Computed values

Calculations on Hf2TaNbS4Se4 (space group C2/m, no. 12) with PBEsol+DMFT yield a maximum PM-phase persistent d-shell moment of 0.289 Bohr magnetons, a maximum equal-time d-shell moment of 1.707 Bohr magnetons and a QP mass enhancement of 1.109.